Computed values

A palladium-for-vanadium substitution (Pd<sub>V</sub>) in CsCl-type VRu (doped with 12.5% palladium) was studied in HSE06 hybrid DFT, where its density of states within about 0.4 eV of the Fermi level equals 0.716 states/eV per atom.